Calculated properties

rev-vdW-DF2//r²SCAN+rVV10 run on fluorinated rutile SnO₂(110) (9.3 F/nm²), reaction Sn(Me2amd)* + 3 F* → Sn vacancy + SnF3(Me2amd)(g) (Me2amd = N,N'-dimethylacetamidinate) at a top Sn atom (originally bonded to 5 O and 1 F), A = 1.29 nm² per surface cell (remark: not checked against measurements; sensitive to the slab's thickness) finished: energy to desorb the etch product = 4.27 eV
RPBE//r²SCAN+rVV10 run on fluorinated anatase TiO2(101), with 10.3 F per nm², reaction TiI2* + 2 F* → Ti vacancy + TiF2I2(g) at a top Ti atom (originally bonded to 4 O and 2 F), 1.16 nm² cell (remark: not checked against measurements; a state may be metastable) finished: energy to desorb the etch product = 0.43 eV
rev-vdW-DF2//r²SCAN+rVV10 run on MnCl₂ (10-14), reaction MnH* + Cl* → Mn vacancy + MnHCl(g) at a top Mn atom (originally bonded to 5 Cl), A = 1.58 nm² per surface cell (remark: not checked against measurements) finished: energy to desorb the etch product = 2.14 eV
rev-vdW-DF2//r²SCAN+rVV10 run on CoCl₂ (10-14), reaction Co(NMe2)2* → Co vacancy + Co(NMe2)2(g) at a top Co atom (originally bonded to 5 Cl), A = 1.49 nm² per surface cell (remark: not checked against measurements; its electronic state is in doubt) finished: energy to desorb the etch product = 2.61 eV
rev-vdW-DF2//r²SCAN+rVV10 run on CaF2(111), reaction Ca(C2H5)2* → Ca vacancy + Ca(C2H5)2(g) at a top Ca atom (originally bonded to 7 F), 1.52 nm² cell (remark: not checked against measurements) finished: energy to desorb the etch product = 5.03 eV
r²SCAN+rVV10 run on α-AlF₃(01-12) (CN = 5 site), reaction Al(CF3COO)* + 2 F* → Al vacancy + AlF2(CF3COO)(g) at a top Al atom (originally bonded to 5 F), A = 1.92 nm² per surface cell (remark: not checked against measurements) finished: energy to desorb the etch product = 6.52 eV
RPBE//r²SCAN+rVV10 run on β-PbF2(111), reaction Pb(OCH3)2* → Pb vacancy + Pb(OCH3)2(g) at a top Pb atom (originally bonded to 7 F), 1.35 nm² cell (remark: not checked against measurements; may include a rearrangement of the surface; the vacancy's form may be peculiar to r2SCAN+rVV10) finished: energy to desorb the etch product = 1.33 eV
r²SCAN+rVV10 run on HfF₄ (-111), reaction Hf(hfac)3* + F* → Hf vacancy + HfF(hfac)3(g) at a top Hf atom (originally bonded to 6 F), A = 1.78 nm² per surface cell (remark: not checked against measurements; a state may be metastable) finished: energy to desorb the etch product = 3.09 eV
ωB97M-V//r²SCAN+rVV10 run on fluorinated monoclinic ZrO2(-111), with 18.0 F per nm², reaction Zr(tfac)4* → Zr vacancy + Zr(tfac)4(g) (tfac = trifluoroacetylacetonate) at a top Zr atom (originally bonded to 6 F; already out on the surface, 6.4 Å from its lattice site), in a rebuilt form of the surface, 1.33 nm² cell (remark: not checked against measurements; a state may be metastable; crowded by its periodic images; includes a rearrangement of the surface; the surface has many rebuilt forms, and lower ones may exist; the surface is metastable, as it has a lower form) finished: energy to desorb the etch product = 3.47 eV
RPBE//r²SCAN+rVV10 run on ScF₃(100) slab at its fivefold-coordinated site, reaction Sc(CH3COO)3* → Sc vacancy + Sc(CH3COO)3(g) at a top Sc atom (originally bonded to 5 F), A = 1.62 nm² per surface cell (remark: not checked against measurements; a state may be metastable; includes a rearrangement of the surface; the vacancy's form may be peculiar to r2SCAN+rVV10) finished: energy to desorb the etch product = 3.13 eV
HSE06-D3(BJ)//r²SCAN+rVV10 run on GaF₃(01-12) slab at its fivefold-coordinated site, reaction Ga(CH3CN)* + 3 F* → Ga vacancy + GaF3(CH3CN)(g) at a top Ga atom (originally bonded to 5 F), A = 2.01 nm² per surface cell (remark: not checked against measurements) finished: energy to desorb the etch product = 4.78 eV
HSE06-D3(BJ)//r²SCAN+rVV10 run on α-PdCl2(110), reaction Pd(OH)2* → Pd vacancy + Pd(OH)2(g) at a top Pd atom (originally bonded to 4 Cl), 1.55 nm² cell (remark: not checked against measurements) finished: energy to desorb the etch product = 5.52 eV
ωB97M-V//r²SCAN+rVV10 run on bare α-Al2O3(0001), reaction Al(OCH3)3* + 3 H* (on O) → Al vacancy holding 3 H + Al(OCH3)3(g) at a top Al atom (originally bonded to 3 O), 1.37 nm² cell (remark: not checked against measurements) finished: energy to desorb the etch product = 7.21 eV
RPBE//r²SCAN+rVV10 run on CuCl(110), reaction Cu(THF)* + Cl* → Cu vacancy + CuCl(THF)(g) at a top Cu atom (originally bonded to 3 Cl), 1.60 nm² cell (remark: not checked against measurements; the whole slab distorted, so it may not be the real surface) finished: energy to desorb the etch product = 0.14 eV
HSE06-D3(BJ)//r²SCAN+rVV10 run on amorphous HfOF₂, reaction HfI* + 3 F* → Hf vacancy + HfF3I(g) at a top Hf atom (originally bonded to 6 F), A = 1.39 nm² per surface cell (remark: not checked against measurements; one site of one small amorphous model) finished: energy to desorb the etch product = 2.51 eV
r²SCAN+rVV10 run on BaF₂ (111), reaction Ba(Me2amd)2* → Ba vacancy + Ba(Me2amd)2(g) (Me2amd = N,N'-dimethylacetamidinate) at a top Ba atom (originally bonded to 7 F), A = 1.48 nm² per surface cell (remark: not checked against measurements) finished: energy to desorb the etch product = 4.91 eV
r²SCAN+rVV10 run on chlorinated m-HfO₂(-111), Cl areal density 9.2 × 10¹⁴ cm⁻², reaction Hf(CH3COO)3* + Cl* → Hf vacancy + HfCl(CH3COO)3(g) at a top Hf atom (originally bonded to 4 O and 3 Cl), A = 1.31 nm² per surface cell (remark: not checked against measurements; includes the strain of a crowded layer; may include a rearrangement of the surface) finished: energy to desorb the etch product = 3.48 eV
rev-vdW-DF2//r²SCAN+rVV10 run on amorphous ZrF₄, reaction ZrH4* → Zr vacancy + ZrH4(g) at a top Zr atom (originally bonded to 6 F), A = 1.39 nm² per surface cell (remark: not checked against measurements; one site of one small amorphous model) finished: energy to desorb the etch product = 4.08 eV
rev-vdW-DF2//r²SCAN+rVV10 run on CdF₂ (111), reaction Cd(CO)2* + 2 F* → Cd vacancy + CdF2(CO)2(g) at a top Cd atom (originally bonded to 7 F), A = 1.50 nm² per surface cell (remark: not checked against measurements; a state may be metastable) finished: energy to desorb the etch product = 2.04 eV
RPBE//r²SCAN+rVV10 run on fluorinated bixbyite Y2O3(111), with 3.1 F per nm², reaction Y(OCH3)3* → Y vacancy + Y(OCH3)3(g) at a top Y atom (originally bonded to 3 O and 3 F), 1.94 nm² cell (remark: not checked against measurements) finished: energy to desorb the etch product = 5.61 eV
ωB97M-V//r²SCAN+rVV10 run on (010) surface of YF₃ with one extra YF₃ unit, reaction Y(acac)3* → Y(acac)3(g) at the added Y atom (originally bonded to 6 F), A = 1.66 nm² per surface cell (remark: not checked against measurements) finished: energy to desorb the etch product = 2.47 eV
rev-vdW-DF2//r²SCAN+rVV10 run on CoF2(110), reaction Co(CH3)2* → Co vacancy + Co(CH3)2(g) at a top Co atom (originally bonded to 5 F), 1.25 nm² cell (remark: not checked against measurements; its electronic state is in doubt) finished: energy to desorb the etch product = 1.85 eV
RPBE//r²SCAN+rVV10 run on HfF₄ (100), reaction Hf(dmae)* + 3 F* → Hf vacancy + HfF3(dmae)(g) (dmae = 2-dimethylaminoethoxide) at a top Hf atom (originally bonded to 6 F), A = 1.52 nm² per surface cell (remark: not checked against measurements) finished: energy to desorb the etch product = 0.94 eV
RPBE//r²SCAN+rVV10 run on SnF₄ (001), reaction Sn(OH)* + 3 F* → Sn vacancy + SnF3(OH)(g) at a top Sn atom (originally bonded to 6 F), A = 1.65 nm² per surface cell (remark: not checked against measurements) finished: energy to desorb the etch product = 1.79 eV
HSE06-D3(BJ)//r²SCAN+rVV10 run on MgF2(110), reaction Mg(NH2)* + F* → Mg vacancy + MgF(NH2)(g) at a top Mg atom (originally bonded to 5 F), 1.58 nm² cell (remark: not checked against measurements; a state may be metastable) finished: energy to desorb the etch product = 5.44 eV
rev-vdW-DF2//r²SCAN+rVV10 run on NiF₂ (110), reaction Ni(C2H5)2* → Ni vacancy + Ni(C2H5)2(g) at a top Ni atom (originally bonded to 5 F), A = 1.20 nm² per surface cell (remark: not checked against measurements; electrons also move or pair; its electronic state is in doubt) finished: energy to desorb the etch product = 2.28 eV